LDA run on ε1-copper germanide, +1.5% equibiaxial strain in (001), other strain components zero finished: density of states within about 0.2 eV of the Fermi energy = 0.275 states/eV per atom